Calculated properties

- borophosphosilicate glass (BPSG) with 3 B and 2 P atoms per 14 Si atoms (Si$_{28}$B$_6$P$_4$O$_{75}$ cell), reaction Si-O + HBr → Si-Br + H-O of one molecule with one Si-O bond, in the transition-state structure for one 1.62 Å bond of the attacked SiO4 unit, selected for a low-energy TS, the leaving O bridging 2 Si at an angle of 137°: r2SCAN+rVV10 (remark: the glass is a bond-switching model) attacked-Si Bader charge 3.14 e, net atomic charge of the leaving O from Bader analysis -1.48 e, Bader charge q of the Br from the incoming molecule -0.66 e, transferred-H Bader charge 0.64 e
- gas-phase protolysis Pt(CH3)CpCl2 + HCl → PtCpCl3 + CH4: ωB97M-V//ωB97X-D3(BJ) (remark: this method missed its lab check on activation energies) enthalpy barrier at 298 K with respect to the free reactants on the singlet potential energy surface 166.6 kJ/mol
- the aqueous cleavage of the Ge-O bond of Ge(OH)3-OGe(OH)3 (a cluster model of GeO2) by HF, no further explicit waters, etchant at 1 mol/L, associative path: ωB97M-V/C-PCM//B3LYP-D4 (remark: this method missed its lab check) effective activation Gibbs energy at 25 °C (maximum rise above the lowest preceding minimum, reactants included) 74.0 kJ/mol, log10 of the Eyring rate constant per bond (s⁻¹) at 25 °C and 1 M etchant -0.2
- ligand swap between SiH[N(CH3)2]3 and AlCl3 in the gas phase, forming SiCl[N(CH3)2]3 + AlHCl2: ωB97X-D3(BJ) reaction entropy change ΔS at 298 K and a pressure of 1 bar 12.0 J/(mol K), ZPE correction to ΔH$_{rxn}$ -2.7 kJ/mol
- an α-In2Se3-type monolayer of AlGaTe3 (Te-Al-Te-Ga-Te from the bottom), the polar form is the one with its fourfold metal below, in a form with one fourfold metal, as in the reversed form, but sheared, on its own relaxed lattice: r2SCAN+rVV10 (remark: not checked against measurements; the gap closes away from the polar form, so it's sensitive to the k-mesh; the polar form is unstable) ΔE$_{tot}$ w.r.t. the polar polymorph -245.75 meV per 5-atom cell
- amorphous In-Zn oxide (In:Zn = 1:5), O atom (bonded to 1 In and 3 Zn; to 4 Zn without the defect; 2.21 Å from the defect) at an O vacancy (charge +2; the missing O was bonded to 4 Zn; nearest metals Zn at 2.2 Å, Zn at 2.2 Å, Zn at 2.3 Å, Zn at 2.6 Å and In at 2.9 Å): r²SCAN (remark: not checked against measurements; a learned potential made the glass; without the cell's charged background, about 0.2 eV higher per unit of positive charge; with the core hole its sign may differ) initial-state contribution to the O 1s binding energy shift from the average over O atoms in the defect-free film 0.21 eV, O 1s BE shift (initial state only, same atom, defective minus pristine) 0.14 eV
- wurtzite AlN, K$_\text{Al}$ defect, μ$_{tot}$(q = +1) = 1 μB, μ$_{tot}$(q = 0) = 0 μB: HISS (remark: the spin is unsure; may be a broken-symmetry spin state; this method missed its lab check) (+1/0) charge transition level above the VBM 1.66 eV, (+1/0) charge transition level below the CBM 4.96 eV
- SiClI$_3$* → SiI$_3$* + Cl* on the Si-terminated (10$\bar{1}$1) surface of hexagonal MoSi$_2$: harmonic transition-state theory on RPBE//rev-vdW-DF2 (remark: the surface itself rearranges) log10 of the reaction probability per gas-surface collision at 300 °C -16.7
- a regular Si-N bond near the interface of Si4O5N2 on Si(001), 0.9 Å into the Si from interface 1, total charge 0, reaction: Si-N + H2O → Si-OH + H-N: r²SCAN (remark: one path at one site in one model; an end point may not be fully relaxed; only H's modes are counted, with one too many at the saddle; not checked against measurements) ZPE correction to the forward barrier (H) -0.014 eV, forward-barrier shift from zero-point motion with deuterium -0.010 eV, ΔE$_{ZPE}$,rev (H) -0.011 eV, zero-point contribution to the barrier of the back reaction with deuterium -0.008 eV, ΔZPE of reaction for H -0.004 eV, reaction-energy shift from zero-point motion for ²H -0.003 eV
- clean wz-ZnO(10$\bar{1}$0) surface, surface Zn atom (bonded to 3 O, and to F of the adsorbate; 0.1 Å above the adsorbate-free surface's top heavy atom; Zn-O 1.96 to 2.09 Å, Zn-adsorbate F 1.90 Å) beside reacted NF3 (split into FN (on O) and 2 × F (on Zn)), coverage 0.75 × 10¹⁴ cm⁻²: PBEsol ΔSCF on r2SCAN+rVV10 geometries (remark: its lab check passed, but had no case like this; its calibration, in a metal, may not carry over; other products may be lower) Zn 2p3/2 core ionization energy (relative to the vacuum level of the surface with no adsorbate, calibrated using one experimental peak) 1026.71 eV
- the reaction NiCp(NO)* → Ni(NO)* + (Cp)* on Al/Ni-terminated NiAl(110) precovered with 22.4 Ni per nm², 0.94 nm² cell: optB88-vdW//rev-vdW-DF2 (remark: the same calculation in rev-vdW-DF2 missed its lab check on clean surfaces' barriers; the surface itself rearranges; the layer rearranges into a higher form than its reference, and a lower one may exist; the clean surface was searched harder than the layer; only an estimate, as no saddle converged; it binds differently on the clean surface) transition-state destabilisation relative to the clean surface, both energies referenced to the gas (positive = less stable) -2.69 eV
- alpha-quartz SiO2 (P3221), Zr on Si's site next to interstitial Li, charge 0, spin 1/2, about C2 symmetry, nucleus: O with 1 Si at 1.58 Å, 1 Li at 1.82 Å and 1 Zr at 2.08 Å, 2.08 Å from the atom with the most spin, mean of 2 alike: HSE06 local p-channel spin population (PAW-sphere projection) 0.013 electrons
- amorphous Al2O3 on amorphous InGa3Zn2O8, O atom (bonded to 3 Al at 1.79 to 1.97 Å; 3.6 Å from the defect's centre; 2.5 Å into the amorphous Al2O3 from the interface) at an O vacancy with added 2 H (charge +2; 0.1 Å into the amorphous Al2O3 from the interface) in a stack: HSE06 (remark: one small model of the interface; includes a wider rearrangement of the stack) ground-state O partial charge from intrinsic atomic orbitals -0.89 e
- low-density amorphous structure of InGaZnO$_4$ at 5.53 grams per cubic centimetre, O atom (bonded to 1 In, 1 Ga and 1 Zn; 2.77 Å from the defect) at an O vacancy with one H 3.2 Å away (charge -1; as H on metal; the missing O was bonded to 3 In and 1 Ga; the metals nearest to the vacant site are Zn at 1.4 Å, In at 1.8 Å, In at 2.3 Å, Ga at 3.0 Å and Ga at 3.5 Å): r²SCAN (remark: such values missed their lab check; a learned potential made the glass; metals trap two of the electrons, and in HSE06 such forms are almost never as stable as charge +1; includes a lasting rearrangement of the glass; the sign means little, as η is near 1) ¹⁷O NMR quadrupolar coupling parameter C_Q -5.15 MHz, electric field gradient asymmetry parameter 0.90
- Ru (P6$_3$/mmc), under (10$\bar{1}$1)[$\bar{1}$2$\bar{1}$0] shear, all other stress components relaxed: PBEsol (remark: the same calculation in r2SCAN missed its lab check; in r2SCAN an instability sets in before the peak) theoretical strength in shear τ$_{th}$ (first local maximum of the Cauchy stress) 27.2 GPa
- reactant complex of the gas-phase abstraction TaH3Cp2 + Br → TaH2Cp2 + HBr, total electron spin 1/2: PW6B95-D3(BJ)//ωB97X-D3(BJ) (remark: not checked against measurements; strong spin-orbit coupling is left out) relative enthalpy ΔH at 298 K (isolated reactants taken as zero) 2.5 kJ/mol
- bare GaN(10-10), C atom (bonded to H, 2 C and Pt) of intact adsorbed Pt(MeCp)Me3, coverage 1.01 per nm²: r2SCAN+rVV10 (remark: partly dissociated, with a bond stretched by over 18%; at best metastable, as a reacted form is lower) interatomic distance between bonded C and H atoms 1.09 Å, minimum C–C bond length 1.40 Å, longest C–C bond length 1.48 Å, interatomic distance between bonded C and Pt atoms 2.38 Å, Δz above the uppermost heavy atom of the adsorbate-free surface 2.0 Å
- phosphosilicate glass with one P to eight Si (modelled as Si32P4O74), reaction P-O + CH3OH → P-OCH3 + H-O of one molecule with one P-O bond, at one 1.56 Å bond picked as typical, with the attacked P bonded to 4 O, and the leaving O to 1 P and 1 Si at an angle of 144° to the bond: rev-vdW-DF2 on r2SCAN+rVV10 geometries (remark: the same calculation in r2SCAN+rVV10 missed its lab check on reaction energies; the glass is a bond-switching model) reaction energy relative to the gas-phase molecule and the pristine glass (negative = exothermic) -0.03 eV
- C (Fd-3m), N on C's site next to N on C's site, charge +1, spin 1/2, about D3d symmetry, nucleus: C with 4 C at 1.54 Å, 4.36 Å from the atom with the most spin, mean of 6 alike: r2SCAN on HSE06 geometries Voronoi spin population of the atom 0.000 electrons
- monoclinic HfO$_2$, W$_\text{i}$ defect, μ$_{tot}$(q = +3) = 1 μB, μ$_{tot}$(q = +2) = 0 μB: DD-r2SCAN (remark: the host also self-traps holes; such values missed their lab check) emission bandwidth at 0 K for hole capture by a center of charge +2 0.48 eV
- zinc-blende ZnS (F-43m), Ag on Zn's site next to a vacancy of Zn, in its lowest form at each charge: DD-r2SCAN (remark: the pair may not be bound; not checked against measurements) relaxation volume for q = -3, E$_F$ at the VBM 0.7 Å^3, relaxation volume for q = -3, E$_F$ at the CBM -28.9 Å^3, lowest (most negative or least positive) strain derivative of the formation energy among defect orientations, (001) biaxial tension, charge state -3, Fermi level at the valence band maximum -6 meV/%, upper bound over defect orientations of the formation energy change per unit tensile biaxial strain in the (001) plane, charge -3, Fermi level at VBM 4 meV/%, dE_f/dε for uniaxial stress ∥ [110] (ε > 0 in tension, q = -3, E$_F$ = E$_{VBM}$, min. over orientations) -6 meV/%, max ∂E$_{form}$/∂ε for [110] uniaxial stress, tension positive, maximum taken over orientations, charge state q = -3, ε$_F$ = VBM 3 meV/%
- amorphous InGaZnO_x (In/Ga/Zn molar ratio 1/4/1), O atom (bonded to 1 In and 2 Ga; 2.52 Å from the defect) (the higher in shift of 2 such) at an O vacancy holding one H (charge -1; as H on metal; the missing O was bonded to 1 In and 2 Ga; nearest metals Ga at 1.8 Å, Ga at 2.0 Å, In at 2.5 Å, Zn at 3.3 Å and Ga at 3.4 Å): r²SCAN (remark: not checked against measurements; a learned potential made the glass; it may ionize in a larger cell; metals trap two of the electrons, and in HSE06 such forms are almost never as stable as charge +1; without the cell's charged background, about 0.2 eV higher per unit of positive charge; with the core hole its sign may differ) initial-state contribution to the O 1s binding energy shift from the average over O atoms in the defect-free film 0.10 eV, O 1s BE shift (initial state only, same atom, defective minus pristine) 0.32 eV
- gaseous HfCpF3, name: (cyclopentadienyl)trifluorohafnium: G0W0@ωB97X-D3(BJ)//ωB97X-D3(BJ) (remark: not checked against measurements) ionization energy of occupied level 13, counted from the highest, degenerate levels grouped 35.1 eV
- one N2 molecule on free-standing monolayer 1H-MoS2 with a vacancy of one Mo and three of its S neighbours (cut from the upper face), physisorbed above the sheet, at its energy minimum: HSE06-D3(BJ) on r2SCAN+rVV10 geometries (remark: the defect has reconstructed, with an atom moved to another site) theoretical band gap at Γ for a periodic sheet of 77 atoms 1.43 eV
- RuAl (Pm-3m), Be on Al's site: PBEsol on r2SCAN geometries (remark: not checked against measurements) heat of solution of beryllium (references: bulk Be and bulk Al) 1.37 eV
- 6-atom Pt nucleus on a Rh(111) substrate, non-reacted adsorption configuration: PBEsol (remark: the same calculation in r2SCAN+rVV10 missed its lab check; a larger cell may hold a lower, longer shape) energy of the non-flat (heaped or upright) geometry referenced to the flat-lying geometry 1.24 eV
- gaseous WO2F2, name: difluorodioxotungsten: G0W0@ωB97X-D3(BJ)//ωB97X-D3(BJ) (remark: not checked against measurements) ionization energy of occupied level 7, counted from the highest, degenerate levels grouped 17.1 eV, ionization energy of occupied level 8, counted from the highest, degenerate levels grouped 17.9 eV, ionization energy of occupied level 9, counted from the highest, degenerate levels grouped 29.6 eV, ionization energy of occupied level 10, counted from the highest, degenerate levels grouped 37.7 eV
- Hf$_{0.5}$Zr$_{0.5}$O$_2$ (polar orthorhombic, No. 29) doped with Mg and Nb on 6.25% and 12.5% of the cation sites respectively, cell and ions relaxed to zero stress, single Hf$_{13}$Zr$_{13}$Nb$_4$Mg$_2$O$_{64}$ SQS cell: PBEsol (remark: not checked against measurements) theoretical bandgap (counting any defect levels) 2.95 eV
- zinc-blende SiGe (F-43m), vacancy of Ge next to interstitial O, an ordered alloy, charge 0, C2v symmetry: r²SCAN average O–Si bond length (2 bonds of the defect O, 64-site supercell, single k-point) 1.686 Å, total spin magnetic moment 0 Bohr magnetons
- product-complex minimum on the gas-phase potential energy surface for the protolysis TiHCl$_3$ + H$_2$ → TiH$_2$Cl$_2$ + HCl, multiplicity: singlet: r2SCAN-D4//ωB97X-D3(BJ) (remark: not checked against measurements) relative enthalpy ΔH at 298 K (isolated reactants taken as zero) 175.8 kJ/mol
- AlH$_3$F on the Al-terminated (110) surface of D0₂₃ ZrAl$_3$: rev-vdW-DF2 r$_{max}$(Al–H), adsorbate-internal bonds 1.86 Å
- bare Ir(111), band of the C-C stretch of CH3 bonded to C (one mode per cell) at the reacting site before the step Et* + H* → C2H6 (earlier: C2H6 dissociates at a bond to H), 1.0 nm² cell: rev-vdW-DF2 d$_{avg}$ of the bonds involved in the stretching mode 1.516 Å